Computed values

[r2SCAN+rVV10] In2YSbTe6 (Pm): D_calc = 6.023 g/cm3, average nearest-neighbor distance ⟨d_NN⟩ = 2.922 Å, lattice parameter a = 7.627 Å, unit-cell parameter b = 4.225 Å, c = 10.52 Å, cell angle beta (conventional cell) = 101.3 degrees
[HSE06 hybrid DFT] ordered Zn0.75Cd0.25Se (Amm2): D_calc = 5.017 g/cm3, average nearest-neighbor distance ⟨d_NN⟩ = 2.482 Å, lattice parameter a = 4.115 Å, unit-cell parameter b = 9.891 Å, c = 10.16 Å, mean nearest-neighbour (NN) distance of cadmium for a coordination number of 4 = 2.626 Å
[DFT (PBEsol)] scheelite-type scandium vanadate: D_calc = 4.303 g/cm3, average nearest-neighbor distance ⟨d_NN⟩ = 1.803 Å, lattice parameter a = 4.836 Å, c = 10.55 Å, Sc-site bond length averaged over the 8 nearest neighbours = 2.214 Å [experiment: ScVO4 (I41/amd): density = 3600 kg/m³]
[HSE06+D3] ScSCl (P-6m2): D_calc = 2.357 g/cm3, average nearest-neighbor distance ⟨d_NN⟩ = 2.480 Å, lattice parameter a = 4.285 Å, c = 4.983 Å, Sc-site bond length averaged over the 4 nearest neighbours = 2.478 Å
[DFT (PBEsol)] Mn2EuP2 (P-3m1): D_calc = 6.586 g/cm3, average nearest-neighbor distance ⟨d_NN⟩ = 2.368 Å, lattice parameter a = 3.744 Å, c = 6.725 Å, P-site bond length averaged over the 4 nearest neighbours = 2.262 Å
[r2SCAN meta-GGA] Lu3MgN (Pm-3m): D_calc = 8.809 g/cm3, average nearest-neighbor distance ⟨d_NN⟩ = 2.564 Å, lattice parameter a = 4.735 Å, Lu-site bond length averaged over the 2 nearest neighbours = 2.368 Å
[HSE06 hybrid DFT] Ag2CaSe2 (P-3m1): D_calc = 5.882 g/cm3, average nearest-neighbor distance ⟨d_NN⟩ = 2.797 Å, lattice parameter a = 4.362 Å, c = 7.089 Å, Ca-site bond length averaged over the 6 nearest neighbours = 2.988 Å
[r2SCAN+rVV10] SnCaCl4 (C2/m): D_calc = 2.912 g/cm3, average nearest-neighbor distance ⟨d_NN⟩ = 2.758 Å, lattice parameter a = 13.47 Å, unit-cell parameter b = 4.129 Å, c = 7.261 Å, cell angle beta (conventional cell) = 121.9 degrees
[r2SCAN meta-GGA] BaCu2TiO3Se (P1): D_calc = 5.288 g/cm3, average nearest-neighbor distance ⟨d_NN⟩ = 2.000 Å, lattice parameter a = 4.993 Å, unit-cell parameter b = 5.089 Å, c = 6.309 Å, O-site bond length averaged over the 3 nearest neighbours = 2.106 Å
[r2SCAN meta-GGA] NiScAs (F-43m), -1.5% (001) biaxial strain: D_calc = 6.197 g/cm3, average nearest-neighbor distance ⟨d_NN⟩ = 2.496 Å, shortest As–X distance (X in the first shell) = 2.496 Å, longest center-to-vertex distance in the As coordination polyhedron = 2.496 Å, perpendicular strain ε_⊥ along the (001) normal = 1.142 %
[r2SCAN meta-GGA] Zn2Au2CaBa (P-3m1): D_calc = 7.882 g/cm3, average nearest-neighbor distance ⟨d_NN⟩ = 2.878 Å, lattice parameter a = 4.581 Å, c = 8.138 Å, Au-site bond length averaged over the 3 nearest neighbours = 2.645 Å
[r2SCAN meta-GGA] CuW4 (I4/m): D_calc = 17.41 g/cm3, average nearest-neighbor distance ⟨d_NN⟩ = 2.671 Å, lattice parameter a = 6.923 Å, c = 3.180 Å, Cu-site bond length averaged over the 14 nearest neighbours = 2.882 Å
[DFT (PBEsol)] Ga3AgLi2O6 (C2/m): D_calc = 5.236 g/cm3, average nearest-neighbor distance ⟨d_NN⟩ = 1.912 Å, lattice parameter a = 5.186 Å, unit-cell parameter b = 8.979 Å, c = 6.091 Å, cell angle beta (conventional cell) = 107.3 degrees
[HSE06 hybrid DFT] Ca3HfZr2N6 (C2/m): D_calc = 5.963 g/cm3, average nearest-neighbor distance ⟨d_NN⟩ = 2.300 Å, lattice parameter a = 5.703 Å, unit-cell parameter b = 9.878 Å, c = 5.902 Å, cell angle beta (conventional cell) = 108.8 degrees
[DFT (PBEsol)] Sn5SiC6 (Cm): D_calc = 6.322 g/cm3, average nearest-neighbor distance ⟨d_NN⟩ = 1.863 Å, lattice parameter a = 6.260 Å, unit-cell parameter b = 10.10 Å, c = 6.258 Å, cell angle beta (conventional cell) = 112.9 degrees
[r2SCAN meta-GGA] zinc(II) selenide (ZnSe) (I4/m): D_calc = 4.438 g/cm3, average nearest-neighbor distance ⟨d_NN⟩ = 2.408 Å, lattice parameter a = 10.38 Å, c = 4.008 Å, Se-site bond length averaged over the 4 nearest neighbours = 2.468 Å [experiment: ZnSe (F-43m): density = 5.27 g/cm³ (Irtran 4)]
[r2SCAN meta-GGA] C9Si (R3m): D_calc = 3.447 g/cm3, average nearest-neighbor distance ⟨d_NN⟩ = 1.560 Å, lattice parameter a = 2.638 Å, c = 32.64 Å, C-site bond length averaged over the 4 nearest neighbours = 1.608 Å
[r2SCAN meta-GGA] Mg2Sr3BaP4 (Cm): D_calc = 3.408 g/cm3, average nearest-neighbor distance ⟨d_NN⟩ = 2.793 Å, lattice parameter a = 16.30 Å, unit-cell parameter b = 4.352 Å, c = 7.870 Å, cell angle beta (conventional cell) = 90.83 degrees
[r2SCAN meta-GGA] Ga3ZnZr3Ge2 (P-62m): D_calc = 7.359 g/cm3, average nearest-neighbor distance ⟨d_NN⟩ = 2.622 Å, lattice parameter a = 6.904 Å, c = 3.791 Å, Zr-site bond length averaged over the 11 nearest neighbours = 2.945 Å
[r2SCAN meta-GGA] Sr3ZnO4 (I-42m): D_calc = 4.903 g/cm3, average nearest-neighbor distance ⟨d_NN⟩ = 2.174 Å, lattice parameter a = 5.989 Å, c = 7.407 Å, Sr-site bond length averaged over the 4 nearest neighbours = 2.428 Å
[r2SCAN meta-GGA] ordered CdS0.25Te0.75 (I-42m): D_calc = 5.519 g/cm3, average nearest-neighbor distance ⟨d_NN⟩ = 2.672 Å, lattice parameter a = 6.391 Å, c = 12.74 Å, mean nearest-neighbour (NN) distance of cadmium for a coordination number of 4 = 2.768 Å
[r2SCAN meta-GGA] MgGeSb2O8 (C2/m): D_calc = 5.221 g/cm3, average nearest-neighbor distance ⟨d_NN⟩ = 1.878 Å, lattice parameter a = 8.578 Å, unit-cell parameter b = 5.535 Å, c = 6.281 Å, cell angle beta (conventional cell) = 92.05 degrees
[r2SCAN meta-GGA] In4PtPd7 (P-1): D_calc = 11.71 g/cm3, average nearest-neighbor distance ⟨d_NN⟩ = 2.756 Å, lattice parameter a = 4.822 Å, unit-cell parameter b = 6.638 Å, c = 7.012 Å, mean nearest-neighbour (NN) distance of palladium for a coordination number of 12 = 2.866 Å
[r2SCAN meta-GGA] IrNaS2 (P-3m1): D_calc = 6.458 g/cm3, average nearest-neighbor distance ⟨d_NN⟩ = 2.523 Å, lattice parameter a = 3.643 Å, c = 6.248 Å, Na-site bond length averaged over the 8 nearest neighbours = 2.935 Å